Computed values

According to DFT (LDA), ordered Ta0.5Nb0.5W [No. 44] has a near-Fermi-level density of states (DOS, window half-width ≈ 0.2 eV) of 0.636 states/eV per atom and an average band velocity magnitude at EF of 6.113 10⁵ m/s.

According to DFT (r2SCAN), GdYIr3Ga [R3m] has a near-Fermi-level density of states (DOS, window half-width ≈ 0.2 eV) of 0.519 states/eV per atom, a spin polarisation of the electronic states near the Fermi level of 3.06 %, a G_VRH of 64.54 GPa, an aggregate Young's modulus Y (VRH) of 172.2 GPa, an elastic constant C11 of 293.2 GPa and an elastic constant C12 of 102.9 GPa.

At the DFT-PBEsol level, Ba2PdGa [R3m] shows a near-Fermi-level density of states (DOS, window half-width ≈ 0.2 eV) of 1.015 states/eV per atom, an average band velocity magnitude at EF of 2.904 10⁵ m/s, a G_VRH of 5.01 GPa, an aggregate Young's modulus Y (VRH) of 13.69 GPa, an elastic constant C11 of 39.88 GPa and an elastic constant C12 of 29.88 GPa.

According to optB86b-vdW, Ca2FN2 [No. 15] (under biaxial strain of -2% in the (001) plane) has a near-Fermi-level density of states (DOS, window half-width ≈ 0.2 eV) of 0.293 states/eV per atom.

At the DFT (LDA) level, CdKNaSn [No. 216] shows a near-Fermi-level density of states (DOS, window half-width ≈ 0.2 eV) of 0.154 states/eV per atom and an average band velocity magnitude at EF of 5.645 10⁵ m/s.

At the HISS+SOC level, Co2PbSn3 [No. 42] shows a near-Fermi-level density of states (DOS, window half-width ≈ 0.2 eV) of 0.302 states/eV per atom.

According to r2SCAN+rVV10, HfSe3TeZr [No. 156] has a near-Fermi-level density of states (DOS, window half-width ≈ 0.2 eV) of 0.152 states/eV per atom.

At the DFT-PBEsol level, fcc platinum (+3% uniaxial deformation along [001], cell otherwise fixed) shows a near-Fermi-level density of states (DOS, window half-width ≈ 0.2 eV) of 1.851 states/eV per atom, an average band velocity magnitude at EF of 4.163 10⁵ m/s, an unscreened plasma energy averaged over polarisation directions of 8.630 eV, an intraband plasma frequency ωp (E ∥ ab) of 8.647 eV, a ħω_p,c of 8.595 eV and a direction-averaged ρλ of 3.546 10⁻¹⁶ Ω m². Experimentally, unstrained Pt (Fm-3m) has a plasma energy of 5.1 eV. Experimentally, unstrained Pt (fcc, Fm-3m) has a plasma energy of 5.15 eV (optical).

According to BLYP, AlNY3 [No. 221] (under biaxial strain of -1.6% in the (111) plane) has a near-Fermi-level density of states (DOS, window half-width ≈ 0.2 eV) of 0.413 states/eV per atom, a strain energy per atom of 6.528 meV per atom and a half-trace of the in-plane stress tensor (compression negative) of -2.990 GPa.

According to DFT-PBEsol, Ba2CoIn [No. 160] has a near-Fermi-level density of states (DOS, window half-width ≈ 0.2 eV) of 1.191 states/eV per atom, an average band velocity magnitude at EF of 2.105 10⁵ m/s, an elastic constant C11 of 26.63 GPa, an elastic constant C12 of 35.72 GPa, an elastic constant C13 of 6.58 GPa and an elastic constant C33 of 16.28 GPa.

At the r2SCAN-L level, TiTe3 [P21/m] shows a near-Fermi-level density of states (DOS, window half-width ≈ 0.2 eV) of 0.347 states/eV per atom.

At the rev-vdW-DF2 level, PdNiGe [P4/nmm] (+0.75% biaxial strain in the (110) plane) shows a near-Fermi-level density of states (DOS, window half-width ≈ 0.2 eV) of 0.177 states/eV per atom.

At the WC level, GeSiTa2V2 [No. 99] shows a near-Fermi-level density of states (DOS, window half-width ≈ 0.2 eV) of 0.555 states/eV per atom.

At the DFT-PBEsol level, Ag2Ga2LaMg [No. 164] shows a near-Fermi-level density of states (DOS, window half-width ≈ 0.2 eV) of 0.605 states/eV per atom, a G_VRH of 34.17 GPa, an aggregate Young's modulus Y (VRH) of 89.20 GPa, an elastic constant C11 of 142.1 GPa, an elastic constant C12 of 60.61 GPa and an elastic constant C13 of 48.60 GPa.

At the SOGGA level, Ta4W [R-3m] (-4.5% uniaxial strain along [11-20]) shows a near-Fermi-level density of states (DOS, window half-width ≈ 0.2 eV) of 1.025 states/eV per atom, a strain energy per atom of 22.99 meV per atom and a σ (uniaxial, tension positive) of -9.089 GPa.

At the MS2 level, Si4C3Ge [P-43m] (at 8 GPa) shows a near-Fermi-level density of states (DOS, window half-width ≈ 0.2 eV) of 0.141 states/eV per atom.

According to LAK, InSbSn [No. 156] (+1.5% uniaxial deformation along [0001], cell otherwise fixed) has a near-Fermi-level density of states (DOS, window half-width ≈ 0.2 eV) of 0.358 states/eV per atom and an average band velocity magnitude at EF of 7.357 10⁵ m/s.

At the AM05 level, V4Pt [R-3m] shows a near-Fermi-level density of states (DOS, window half-width ≈ 0.2 eV) of 1.002 states/eV per atom.

At the hybrid DFT (HSE06) level, Se3V2 [No. 167] (remark: not the ground state; doubtful) shows a near-Fermi-level density of states (DOS, window half-width ≈ 0.2 eV) of 0.419 states/eV per atom.

According to DFT-PBEsol, LiPdGa2 [Fm-3m] has a near-Fermi-level density of states (DOS, window half-width ≈ 0.2 eV) of 0.229 states/eV per atom, an average band velocity magnitude at EF of 10.57 10⁵ m/s, an unscreened plasma energy averaged over polarisation directions of 7.152 eV and a direction-averaged ρλ of 11.08 10⁻¹⁶ Ω m².

According to DFT (r2SCAN), La2Mg [No. 63] (under biaxial strain of +1% in the (001) plane) has a near-Fermi-level density of states (DOS, window half-width ≈ 0.2 eV) of 1.114 states/eV per atom, a strain energy per atom of 1.105 meV per atom and a half-trace of the in-plane stress tensor (compression negative) of 0.565 GPa.

At the AM05 level, HgMn3STe3 [No. 38] (in the HgZn3STe3 lattice) shows a near-Fermi-level density of states (DOS, window half-width ≈ 0.2 eV) of 0.537 states/eV per atom, a spin polarisation of the electronic states near the Fermi level of -51.62 % and a highest spin moment of any atom of 4.180 μB.

According to DFT-PBEsol, FeMn [No. 187] has a near-Fermi-level density of states (DOS, window half-width ≈ 0.2 eV) of 1.138 states/eV per atom, an average band velocity magnitude at EF of 3.557 10⁵ m/s, a G_VRH of 182.5 GPa, an aggregate Young's modulus Y (VRH) of 460.1 GPa, an elastic constant C11 of 551.8 GPa and an elastic constant C12 of 227.3 GPa.

At the HSE12 level, Ta3V [No. 123] (in the VW3 lattice) shows a near-Fermi-level density of states (DOS, window half-width ≈ 0.2 eV) of 1.011 states/eV per atom and an average band velocity magnitude at EF of 6.395 10⁵ m/s.

At the WC level, Ti3Si4 [I4/mmm] shows a near-Fermi-level density of states (DOS, window half-width ≈ 0.2 eV) of 0.927 states/eV per atom.

According to hybrid DFT (HSE06), ordered Hf1.5Ti0.5Ge [No. 42] has a near-Fermi-level density of states (DOS, window half-width ≈ 0.2 eV) of 0.356 states/eV per atom.

According to DFT (r2SCAN), In3LaPt [No. 107] (+2% biaxial (001) strain at constant perpendicular cell length) has a near-Fermi-level density of states (DOS, window half-width ≈ 0.2 eV) of 0.466 states/eV per atom, a strain energy per atom of 8.685 meV per atom and a half-trace of the in-plane stress tensor (compression negative) of 2.674 GPa.

According to PBEsol+SOC, AgAuInZn [No. 216] has a near-Fermi-level density of states (DOS, window half-width ≈ 0.2 eV) of 0.215 states/eV per atom and an average band velocity magnitude at EF of 13.07 10⁵ m/s.

According to DFT (r2SCAN), WMo [Cmme] has a near-Fermi-level density of states (DOS, window half-width ≈ 0.2 eV) of 0.491 states/eV per atom and an average band velocity magnitude at EF of 7.652 10⁵ m/s.

According to AM05, Ru2NiAl3 [P4/mmm] has a near-Fermi-level density of states (DOS, window half-width ≈ 0.2 eV) of 0.600 states/eV per atom.

According to r2SCAN+rVV10, GeNi2Ru2Si3Sr2 [No. 5] (under biaxial strain of +1.5% in the (001) plane) has a near-Fermi-level density of states (DOS, window half-width ≈ 0.2 eV) of 0.361 states/eV per atom, a strain energy per atom of 4.645 meV per atom and a half-trace of the in-plane stress tensor (compression negative) of 2.732 GPa.

At the DFT (LDA) level, As4CaZn5 [No. 164] shows a near-Fermi-level density of states (DOS, window half-width ≈ 0.2 eV) of 0.152 states/eV per atom.